Within RPBE on rescaled rev-vdW-DF2 geometries, substitutional Zr at the Ni site 1.7 Å below the Ni/Si-terminated NiSi(111) surface (Zr relaxes to an off-site position, axes chosen so that b < a < c) (remark: the same calculation in rev-vdW-DF2 missed its lab check on pure metals; a whole plane shifted sideways, so it may depend on the slab's size; metastable, as a structure with a displaced host atom lies lower; reference state: metastable, as a structure with a displaced host atom lies lower) is found to have a ΔE_seg (this site minus the equivalent site at 4.0 Å depth) of -1.24 eV. An O atom (neighbours In at 2.04 Å (which has 5 O), In at 2.12 Å (6 O), In at 2.13 Å (5 O); 2.6 Å from the defect) at an O vacancy (charge +2; the missing O was bonded to 4 In; nearest metals In at 2.3 Å, In at 2.5 Å, In at 2.5 Å, In at 2.6 Å and In at 3.1 Å) in amorphous In2O3 (1 eV broadening, energy scale calibrated to ZnO's measured peak) was studied in r2SCAN with a full core hole (remark: such values missed their lab check; a learned potential made the glass), where its E_onset (O K-edge, σ = 0.25 Mb) equals 531.23 eV, its centroid energy of the O K-edge absorption spectrum between 528 and 548 eV equals 538.35 eV, its photon energy of the 1st of 3 absorption maxima at the oxygen K edge equals 533.0 eV, its O K-edge photoabsorption peak location (no. 2 of 3) equals 536.7 eV and its photon energy at the 3rd of 3 O K-edge absorption maxima equals 545.2 eV. Within r2SCAN on r2SCAN+rVV10 geometries, the adsorbed product of the step Hf(NEtMe)4 → Hf(NEtMe)3* + NEtMe* on clean (-111)-oriented monoclinic HfO2 surface (adsorbed at an areal density of 0.76/nm²) (remark: the product may have lower forms) is found to have a vacuum level with the adsorbate relative to that of the adsorbate-free surface of -0.88 eV. Within ωB97M-V//ωB97X-D3(BJ), cleavage of free C2F5Br⁺ into CF2BrCF2 and F with the charge retained on the F fragment (parent molecule: bromopentafluoroethane) (remark: not checked against measurements) is found to have a ΔE of dissociation at 0 K of 11.49 eV. Within PBEsol ΔSCF on r2SCAN+rVV10 geometries, an Al atom (bonded to 2 C, and to 3 Ru of the surface) of intact adsorbed AlHMe2 on clean Ru(0001) (adsorbed at an areal density of 0.99/nm²) (remark: not checked against measurements; at best metastable, as a reacted form is lower) is found to have a core-level Al 2p3/2 binding-energy shift (relative to Al bonded to H and 2 C in gaseous AlHMe2, after adding the adsorbate-free surface's work function) of -2.24 eV. Within r2SCAN+rVV10, NF3 adsorbed on hydroxylated monoclinic ZrO2(-111), with 4.5 bridging OH per nm² (coverage 0.75 per nm², reacted: split into NO (with O from the surface, unbound) and 3 × F (on Zr), 3 F-N bonds opened) (remark: not checked against measurements; other products may be lower) is found to have a reactive adsorption energy E_ads vs. gas-phase adsorbate (more negative = stronger binding) of -5.49 eV. the aqueous equilibrium [In(H2O)6]³⁺ + NO3⁻ ⇌ [In(NO3)(H2O)5]²⁺ + H2O (ligand, in any protonation state: nitrate) was studied in DLPNO-CCSD(T)/CBS//B3LYP-D4 plus ωB97M-V/SMD solvation with no outer waters (remark: the same calculation in ωB97M-V/SMD missed its lab check; the method's mean absolute error on like measurements is 9.5 log units), where its log K for binding at 25 °C equals 4.4. the product-side complex on the gas-phase ligand-exchange pathway from GaF3 + Al(C2H5)3 to Ga(C2H5)F2 + Al(C2H5)2F (S = 0) was studied in PBE0-D3(BJ)//ωB97X-D3(BJ) (remark: not checked against measurements), where its enthalpy relative to the separated reactants at 298 K equals -318.8 kJ/mol. a fully strained (unrelaxed in-plane) epitaxial Ti layer on Mo(100) was studied in RPBE (remark: the same calculation in r2SCAN+rVV10 missed its lab check on wetting), where its wetting energy per atom for monolayer 1 (relative to unstrained bulk metal, negative if wetting is favorable) equals -1.13 eV, its layer 2 addition energy per atom, relative to the equilibrium bulk metal equals 0.00 eV, its layer 3 addition energy per atom, relative to the equilibrium bulk metal equals 0.13 eV, its change in surface energy on adding the first monolayer, relative to the bulk metal equals -1.80 J/m2, its −E_ads per atom for the first monolayer, relative to free atoms (positive = bound) equals 5.95 eV and its ΔE_bury per atom (first ML beneath one substrate layer) equals 0.95 eV. A freestanding (100) thin film (t = 0.63 nm) of cubic Mo (molybdenum) (Im-3m) (4-atomic-layer slab, ordered F adsorption on the top side at a coverage of 10.1 × 10¹⁴ atoms/cm², conduction along [011] at 300 K) was studied in PBEsol on rescaled r2SCAN geometries (remark: not checked against measurements), where its ballistic conductance per unit width equals 6.34 G₀/nm, its conductance per unit cross-section in the ballistic limit equals 0.785 ×10¹⁵ S/m², its ballistic conductance per unit area relative to bulk equals 0.636 and its electrical conductivity normalized to the bulk value for the same constant relaxation time equals 0.375. Within r2SCAN+rVV10, the reaction [CO2]H* + RuO4 → [CO2]ORuO2(OH)* at a full inhibitor layer of HCOOH (bound by HCOOH → CHO2* + ½ H2; 5.6 per nm²) on pristine TiN(100) (in-plane cell area 1.78 nm²) (remark: its electronic state is in doubt) is found to have a Bader net atomic charge of the reacting C at the saddle point of 1.69 e and a Bader net atomic charge of the reacting H at the saddle point of 0.27 e. Within harmonic transition-state theory on RPBE//rev-vdW-DF2, CH3N* → CH2N* + H* on the Al-terminated Al3Ti(110) surface is found to have a log10 of the forward rate coefficient in s⁻¹ at 200 °C of 0.8, a log10 of the forward rate coefficient in s⁻¹ at 300 °C of 2.9, a log10 of the forward rate coefficient in s⁻¹ at 400 °C of 4.4 and a log10(k_rev/s⁻¹) at 300 °C, per site at unit coverages of 8.4. the 3-cation-layer free-standing (11-20) slab of hexagonal wurtzite GaN (P63mc) (bare surfaces) was studied in LDA on r2SCAN+rVV10 geometries (remark: not checked against measurements), where its surface energy γ (mean of both faces) equals 2.15 J/m2, its excess energy over wurtzite bulk (P63mc) equals 1277.2 meV per cation and its magnitude of the vacuum potential step across the slab equals 0.00 eV. an O vacancy near the interface of amorphous Al2O3 on bixbyite In2O3(001) (5.2 Å into the amorphous Al2O3 from interface 1, at a site bonded to 3 Al, Fermi level at the VBM of bixbyite In2O3, against O2 molecules) was studied in DFT (r2SCAN) (remark: one site in one model; not checked against measurements), where its defect formation energy in charge state 0 equals 7.06 eV. Within DFT (r2SCAN), a strontium dopant on a tin site in tetragonal Zn2SnO4 (zinc orthostannate) (P4122) is found to have an unpaired-electron count n_unp at a net charge of 0 of 0.0, an unpaired-electron count n_unp at a net charge of -1 of 1 and an unpaired-electron count n_unp at a net charge of -2 of 0.0. Within RPBE on r2SCAN+rVV10 geometries, single Ga atom on freestanding pristine monolayer 1T-PtSe2 (remark: not checked against measurements; a trap on the path costs more to leave) is found to have a cross-layer diffusion barrier starting at the landing site of 1.68 eV.